Simulation summary

| compound | symmetry | case | functional | remark | result |
|---|---|---|---|---|---|
| PH₃/Si(100)-(2×1)-Cl (one Cl bonded to each dimer atom) | - | coverage 0.85 per nm², intact | r²SCAN+rVV10 | not checked against measurements | adsorption energy (negative if bound) -0.15 eV |
| single Ti adatom on free-standing pristine graphene | - | where it lands | r²SCAN+rVV10 | - | Bader charge on the Ti atom 0.78 e; local magnetic moment on the Ti atom from Hirshfeld partitioning 2.68 Bohr magnetons; spin moment of the whole cell (N↑ − N↓) 3.34 Bohr magnetons; closest Ti–C distance 2.37 Å |
| the gas-phase dissociation Te(SiMe3)F → TeF + SiMe3 | - | - | B2GP-PLYP-D3(BJ)//ωB97X-D3(BJ) | not checked against measurements | dissociation energy at 0 K 2.84 eV |
| freestanding (001)-oriented tetragonal HfO₂ (P42/nmc) thin film with a thickness of 4 cation layers | - | indexed on a 3.6 × 3.6 × 5.2 Å cell, with 2 × (O replaced by 2 F) on each face per 25 Å² cell | HSE06 on r²SCAN+rVV10 geometries | not checked against measurements; the film left that phase as it relaxed, and what it became depends on the search | surface excess energy per unit area, averaged over the top and bottom surfaces and referenced to the crystal and free HF and H₂O at 0 K -1.258 J m⁻²; total energy referenced to the monoclinic (P21/c) bulk crystal and isolated HF and H₂O at T = 0 K -344.3 meV per cation; oxygen-to-fluorine substitution energy of the bare film per O replaced by 2 F (reactant HF, byproduct H₂O, negative if favorable) -2.044 eV; vacuum-level difference ΔE_vac between the two sides (absolute value) 0.01 eV |
| Σ27 (115)[1-10] symmetric tilt grain boundary in fcc Cu | - | - | DFT (r2SCAN) | may depend on the cell's size | minimum Cu–Cu separation 2.41 Å |
| CH₃NCH₂_ads on nickel (111) | - | - | r²SCAN+rVV10//rev-vdW-DF2 | the same calculation in rev-vdW-DF2 missed its lab check on binding energies | G_ads (harmonic), 10 Pa, 200 °C -0.19 eV; G_ads (harmonic), 10 Pa, 300 °C 0.08 eV; G_ads (harmonic), 10 Pa, 400 °C 0.35 eV |
| V_O with added N near the a-Al₂O₃/a-InGaZnO₄ interface | - | 0.2 Å into the amorphous InGaZnO4 from interface 1 | hybrid DFT (HSE06) | one site in one model | total spin magnetization in charge state 0 1 Bohr magnetons; shortest bond length of the N atom, to Ga, charge state 0 1.898 Å; IAO atomic charge of N for the defect in charge state 0 -0.84 e; maximum on-site spin moment from Hirshfeld partitioning, on N, charge state 0 0.75 Bohr magnetons |
| VN | P-6m2 | ruthenium hopping between interstitial positions | DFT (r2SCAN) | - | net Bader charge of the Ru atom in the transition state 0.17 e; m_Ru at the TS 0.0 Bohr magnetons; relaxation volume at the saddle point 23.3 Å³; d_min(Ru-N) at the TS 1.81 Å; d_min(Ru-V) at the TS 2.03 Å |
| NH₂ adsorbed on Al/Ni-terminated NiAl(110) | - | 0.94 nm² cell | optB88-vdW//rev-vdW-DF2 | not checked against measurements; the surface itself rearranges; at best metastable in rev-vdW-DF2; may be far too high, as forms that rebuild the surface were set aside | ΔE_f per adsorbate at 13.8 nm^-2 vs. NH₃(g) and H₂(g), mean 0.01 eV |
| amorphous Rh2Si | - | melt-quenched | DFT-PBEsol | a learned potential made the glass | shortest Si–Si distance 2.53 Å; min. Si-to-Rh NN distance 2.23 Å; shortest Rh–Rh distance 2.50 Å |
| dissociation of adsorbed SiF₃I into adsorbed SiF₃ and I on the Co/Si-terminated CoSi(100) surface | - | - | harmonic transition-state theory on rev-vdW-DF2 | this method missed its lab check on barriers | log10 of the forward rate constant in s⁻¹ at 200 °C 10.1; log10 of the forward rate constant in s⁻¹ at 300 °C 10.5; log10 of the forward rate constant in s⁻¹ at 400 °C 10.8; 300 °C reverse rate constant per site at unit coverages, log10(k/s⁻¹) -1.0; log10 of the reaction probability per gas-surface collision at 300 °C -0.2 |
| IrO₂ | P4₂/mnm | hydrogen trapped by the oxygen vacancy | DFT (r2SCAN) | not checked against measurements | base-10 logarithm of the number of vacancies per host atom needed to bind half of the hydrogen atoms at 100 °C -13.2; base-10 logarithm of the number of vacancies per host atom needed to bind half of the hydrogen atoms at 400 °C -7.4; base-10 logarithm of the number of vacancies per host atom needed to bind half of the hydrogen atoms at 800 °C -4.7 |
| Hf₀.₅Zr₀.₅O₂ (polar orthorhombic Pca2₁) doped with Mg on 3.12% of the cation sublattice and charge-balanced by vacancies on 1.56% of O sites | - | (111) film at -3% biaxial strain, one quasi-random Zr16Hf15MgO63 cell, uniform polarization reversal with oxygen crossing the cation planes, through Pbcm | DFT (r2SCAN) | the same calculation in r2SCAN+rVV10 missed its lab check; real films switch at far lower fields | intrinsic coercive field for forward switching, from the steepest slope of the energy path 14.8 MV/cm; intrinsic coercive field for backward switching, from the steepest slope of the energy path 15.6 MV/cm |
| α-Si₃N₄ | - | point defect As_{Si}, on the 6c site with 4 N neighbours at a mean 1.74 Å, with the pure elements as reservoirs | hybrid DFT (HSE06) | not checked against measurements | E_form (E_F at midgap) 5.42 eV; lowest-formation-energy charge state at midgap 1 e; defect formation energy at the valence band maximum (q = +1) 2.36 eV; defect formation energy at the valence band maximum (q = -1) 9.24 eV; defect formation energy at the valence band maximum (q = -3) 19.53 eV |
| (100)-oriented AgCl surface | - | top Ag atom (originally bonded to 4 Cl) carrying 1 CH3 (the surface has 1 Cl fewer), 1.81 nm² cell | r²SCAN+rVV10 | includes a rearrangement of the surface; the whole slab distorted, so it may not be the real surface | net Bader charge on the Ag atom 0.49 e; Q_Bader(ligands, total) -0.16 e; displacement of the Ag atom away from the surface -0.10 Å; d_min(Ag–surface) 2.62 Å; residual coordination number of the Ag atom to the surface 2 |
| the asymmetric 27.8° grain boundary (2 -8 7)/(-10 4 1) (Σ13) in CsCl-type RhAl | - | - | DFT (r2SCAN) | a lower structure may exist | area-normalized excess volume 0.44 Å; minimum Al–Al separation 2.58 Å; shortest Al-Rh contact 2.38 Å; minimum Rh–Rh separation 2.55 Å |